With HISS + one-dimensional multiphonon theory with HSE06 coupling, we obtain for Hf at the La position (Hf$_{\mathrm{La}}$) in hexagonal lanthanum oxide (space group P-3m1) (μ$_{tot}$(q = 0) = 1 μB, μ$_{tot}$(q = -1) = 0 μB, q = 0 in a metastable atomic configuration) (remark: one charge is never the lowest (negative U); such values missed their lab check badly, and real capture can be far faster) an electron capture cross-section σ$_{n}$ at 300 K via direct multiphonon emission, defect charge q = 0 before capture of 9.3e-15 cm².
Calculations on a metal with a share of the trapped electrons at an O vacancy holding one H (charge -1; with two electrons trapped on metals) in underdense amorphous InGaZnO$_{4}$ of density 5.24 g/cm³ with HSE06 on r2SCAN geometries (remark: such values missed their lab check, which had only other elements; a learned potential made the glass; some sites may ionize in a larger cell; some sites include a lasting rearrangement of the glass; most sites are probably less stable than at charge +1) yield a 28-site mean of the magnitude of C_Q = eQV_zz/h for In-115 where the atom in question is In of 314 MHz, a lowest absolute value of C_Q(¹¹⁵In) across 28 sites occupied by indium of 150 MHz, an upper end of the range of ¹¹⁵In C_Q magnitudes at 28 indium sites of 572 MHz, a standard deviation (1σ) of the magnitude of the ¹¹⁵In quadrupolar coupling constant C_Q over 28 In sites of 98 MHz and an average absolute ¹¹⁵In quadrupole coupling constant C_Q for the 12 sites where In is bonded to 4 O of 334 MHz.
With PBEsol ΔSCF on r2SCAN+rVV10 geometries, we obtain for a surface Zr atom (bonded to 6 O, and to O of the adsorbate; 1.4 Å below the adsorbate-free surface's top heavy atom; one of 3 alike) beside intact adsorbed W(CO)6 on ZrO$_{2}$(-111) (monoclinic, clean surface) (surface coverage 0.75 nm⁻²) (remark: its lab check passed, but had no case like this; less sure, as electrons probably drifted into a level that the hole pulls down; less sure for a transition metal in a compound) a Zr 3d5/2 binding energy shift relative to the substrate peak of 0.00 eV.
Calculations on the band of the antisymmetric C-H stretch of CH3 bonded to C (one mode per cell) at the reacting site after the step Pt(MeCp)Me3 → Pt(MeCp)Me2* + Me* on adsorbate-free Ir(111) (1.0 nm² supercell) with rev-vdW-DF2 (remark: not checked against measurements; other bonds also changed, which the equation doesn't show; the product may have lower forms) yield an infrared intensity I$_{⊥}$ (per cell, field perpendicular to the surface plane) of 8.2 km/mol.